Simulation summary

At the HSE06 on r2SCAN geometries level, a Ga atom (bonded to 4 O; 3.93 Å from the defect) at interstitial H (charge +1; as a hydroxyl; nearest metals Ga at 2.3 Å, Zn at 2.6 Å, Zn at 2.9 Å, Zn at 3.6 Å and Zn at 3.6 Å) in a-InGaZnO4 at a low density of 5.53 g/cm³ (remark: such values missed their lab check; a learned potential made the glass; includes a lasting rearrangement of the glass) shows a C_Q (e²qQ/h) of ⁷¹Ga of 17.6 MHz.